compound	space group	method	shear modulus G [GPa]	modulus of elasticity in tension [GPa]
niobium sesquioxide	C2/c, No. 15	r2SCAN	114	294